First-principles data

According to DFT-r2SCAN, an O vacancy decorated with 2 H near the interface of amorphous SiO₂ on amorphous InGaZnO₄ (model no. 2) (at a depth of 0.5 Å in amorphous InGaZnO₄ from interface 1) (remark: one site in one model; includes a wider rearrangement of the stack; a lower structure may be missing; not checked against measurements) has a binding energy against dissociation into 2 free H atoms (positive = bound), with charge +2 conserved of 6.14 eV and an Eb relative to 2 free H atoms (positive if bound), EF at the CBM of a-InGaZnO₄ of 6.14 eV.